| compound | symmetry | theory | result | observed |
|---|---|---|---|---|
| Sn3TeS6 | C2, monoclinic | r²SCAN+rVV10 | density 4.30 g/cm³; energy above competing phases 30 meV/atom; cohesive energy 3.57 eV/atom | - |
| Rh3Zn2Al | Cmmm, orthorhombic | DFT (r2SCAN) | density 9.76 g/cm³; energy above competing phases 2 meV/atom; cohesive energy 4.53 eV/atom; states at Fermi level 0.33 per eV per atom | - |
| Cs4CoTiO6 | C2/m, monoclinic | r²SCAN+U | density 4.58 g/cm³; energy above competing phases 14 meV/atom | - |
| YRu2GeC | Cmcm, orthorhombic | DFT-PBEsol | density 8.18 g/cm³; energy above competing phases -1 meV/atom; states at Fermi level 0.49 per eV per atom | - |
| Ag3TaSe2S2 | Pmn21, orthorhombic | r²SCAN+rVV10 | density 6.16 g/cm³; energy above competing phases 72 meV/atom; cohesive energy 4.11 eV/atom | - |
| K2FeGeO4 | Pca21, orthorhombic | r²SCAN+U | density 3.60 g/cm³; energy above competing phases 20 meV/atom | - |
| PrDyBiO4Cl | P4mm, tetragonal | hybrid DFT (HSE06) | density 7.20 g/cm³; energy above competing phases 41 meV/atom | - |
| Ag3GeF7 | Cm | DFT (r2SCAN) | density 5.73 g/cm³; energy above competing phases 26 meV/atom; cohesive energy 3.56 eV/atom | - |
| PdAgAu | I41/amd, tetragonal | DFT (r2SCAN) | density 13.80 g/cm³; energy above competing phases -2 meV/atom; cohesive energy 3.57 eV/atom; states at Fermi level 0.25 per eV per atom | - |
| HfSBr | R3m, rhombohedral | optB86b-vdW | density 6.97 g/cm³; energy above competing phases 158 meV/atom; states at Fermi level 0.78 per eV per atom | - |
| ThHf3Zr4O16 | I-4m2, tetragonal | hybrid DFT (HSE06) | density 8.28 g/cm³; energy above competing phases 64 meV/atom | - |
| ordered Ba0.5Ca0.5NbO3 | R32, rhombohedral | DFT (r2SCAN) | density 5.77 g/cm³; energy above competing phases 85 meV/atom; cohesive energy 6.44 eV/atom; states at Fermi level 0.27 per eV per atom | - |
| HoNbO3 | P21, monoclinic | r²SCAN+U | density 8.15 g/cm³; energy above competing phases -52 meV/atom | - |
| Li2La2Pr4Ga | I4/mmm, tetragonal | DFT-PBEsol | density 5.94 g/cm³; energy above competing phases 89 meV/atom; states at Fermi level 1.30 per eV per atom | - |
| Ti4Al2CO | P-3m1, trigonal | DFT (r2SCAN) | density 4.25 g/cm³; energy above competing phases 55 meV/atom; cohesive energy 5.72 eV/atom; states at Fermi level 0.40 per eV per atom | - |
| Pb2MoO4 | P-4, tetragonal | DFT (r2SCAN) | density 8.30 g/cm³; energy above competing phases 87 meV/atom; cohesive energy 4.84 eV/atom | - |
| Li2CdSi | P63/mmc, hexagonal | r²SCAN+rVV10 | density 3.64 g/cm³; energy above competing phases -3 meV/atom; cohesive energy 2.58 eV/atom; states at Fermi level 0.08 per eV per atom | - |
| Mo4BS8Br3 | P-6, hexagonal | r²SCAN+D3 | density 4.27 g/cm³; energy above competing phases 18 meV/atom | - |
| K3InSb2 | Ibam, orthorhombic | r²SCAN+rVV10 | density 3.40 g/cm³; energy above competing phases -9 meV/atom; cohesive energy 2.39 eV/atom | - |
| Ga4Si3P3N13 | P-43n, cubic | DFT (r2SCAN) | density 4.10 g/cm³; energy above competing phases 48 meV/atom; cohesive energy 5.04 eV/atom | - |
| Li2Mg3Be12SiN12 | P-31m, trigonal | hybrid DFT (HSE06) | density 3.06 g/cm³; energy above competing phases 73 meV/atom | - |
| CdI2-type magnesium iodide | - | r²SCAN+rVV10 | density 4.49 g/cm³; energy above competing phases -654 meV/atom; cohesive energy 2.80 eV/atom | density = 4.48 g/cm³ (C6), cohesive energy = 180 kcal/mol, or 2.602 eV per atom |
| Pb3La2Sn3S12 | Pmc21, orthorhombic | r²SCAN+rVV10 | density 5.72 g/cm³; energy above competing phases 16 meV/atom; cohesive energy 4.33 eV/atom | Pb3La2Sn3S12 (orthorhombic): density = 5.821 g/cm³ (calculated from lattice parameters) |
| Mo2Ir3B5 | Imm2, orthorhombic | DFT (r2SCAN) | density 12.88 g/cm³; energy above competing phases -31 meV/atom; cohesive energy 6.73 eV/atom; states at Fermi level 0.31 per eV per atom | - |
| ZnBe3Te4 | I-42m | DFT (r2SCAN) | density 5.21 g/cm³; energy above competing phases 10 meV/atom; cohesive energy 3.22 eV/atom | - |
| K2Ag2US4 | C2/m, monoclinic | DFT (r2SCAN) | density 5.02 g/cm³; energy above competing phases -9 meV/atom; cohesive energy 3.99 eV/atom | - |
| TaZn3 | Pm-3m | r²SCAN+rVV10 | density 10.77 g/cm³; energy above competing phases 16 meV/atom; cohesive energy 3.43 eV/atom; states at Fermi level 0.28 per eV per atom | - |
| Pt2CuSn2 | P-3m1, trigonal | r²SCAN+rVV10 | density 12.46 g/cm³; cohesive energy 5.04 eV/atom; states at Fermi level 0.24 per eV per atom | - |
| Hf2Ta2C2AsP | P-6m2, hexagonal | DFT-PBEsol | density 12.41 g/cm³; energy above competing phases 4 meV/atom; states at Fermi level 0.128 per eV per atom | - |
| ZnInNS | P3m1 | r²SCAN+rVV10 | density 5.44 g/cm³; energy above competing phases 50 meV/atom; cohesive energy 3.56 eV/atom | - |
| Y2Ti2O7 | P21 | DFT (r2SCAN) | density 4.98 g/cm³; energy above competing phases -19 meV/atom; cohesive energy 7.06 eV/atom | Y2Ti2O7 (Fd-3m): density = 5030 kg/m³ |
| Ba2V2O5 | P4/mmm, tetragonal | DFT (r2SCAN) | density 6.04 g/cm³; energy above competing phases 89 meV/atom; cohesive energy 5.84 eV/atom; states at Fermi level 0.45 per eV per atom | - |